Q: What does optB86b-vdW give for Sn_In in a sheet of InS (1 in 18) (remark: doubtful)?
A: The work function Φ is 4.72 eV.

Task: estimate the HSE result for A-type Lu₂O₃.
Answer: bulk modulus 162 GPa
When Lu2O3 (Ia-3) is measured, the bulk modulus is 139 GPa (293 K).

Q: What does HSE06+D3(BJ) give for Te_S (q = 0) (next to 3 Hf) in HfSnS₂Te₂ (P3m1, No. 156) (24-atom cell)?
A: The DOS near EF (about ±0.4 eV) is 0.133 states/eV per atom.

Task: estimate the GGA-PBEsol result for TiCrN (P4/nmm, No. 129).
Answer: bulk modulus 278 GPa

Q: What does r²SCAN give for Zr_In (q = 0) in Zr₃InCN (P3̄m1, No. 164) (36-atom cell)?
A: The average outward movement of the atoms coordinating the defect site is -0.001 angstrom and the maximum displacement of a host atom from its unrelaxed position is 0.044 angstrom.

Task: estimate the r²SCAN+rVV10 result for Pd_Zr in rock-salt ZrN (Fm3̄m, No. 225) (1 in 16).
Answer: DOS near EF (about ±0.4 eV) 0.310 states/eV per atom

Q: What does DFT-LDA give for F substituting for O (3-fold site) in Sr2ScZrO6 (C2/m) (1 in 18)?
A: The DOS near EF (about ±0.4 eV) is 0.716 states/eV per atom.

Q: What does HISS give for the (001) face of La₄Pd₂Ag₅ (P2/m, No. 10) (8.9 Å film) (remark: doubtful: it includes the strain energy of another functional's geometry)?
A: The surface energy σ is 1.00 J/m2.